crystal  symmetry  method  aggregate compressional wave velocity VP [km s⁻¹]  transverse elastic wave velocity in the polycrystal [km s⁻¹]  Debye temperature from elastic wave velocities [K]
Y6Ag4AlGa  No. 139  DFT (PBEsol)  4.289  2.285  268.1
Pd6BBi2  No. 225  PET-OMAD-S (machine-learned potential)  3.659  1.290  172.5
Ni4CuRhAl8  No. 65  DFT (PBEsol)  5.881  3.111  433.8
LaYSi2  No. 38  DFT (PBEsol)  5.462  3.256  377.1